Computed values

Calculations on one Ti atom on free-standing graphene with a six-atom hole (one ring) whose 6 rim atoms each carry one F with RPBE on r²SCAN+rVV10 geometries (remark: the same calculation in r2SCAN+rVV10 missed its lab check) yield an energy at the penetration transition state, referenced to the free atom of -1.04 eV and an energy of the penetration transition state referenced to the adatom on the pristine sheet of 0.08 eV.
With ωB97M-V//ωB97X-D3(BJ), we obtain for the gas-phase dissociative ionization e⁻ + ZnH(OiPr) → Zn(OiPr)⁺ + H + 2 e⁻ (remark: not checked against measurements) a thermochemical onset at 0 K of 11.53 eV.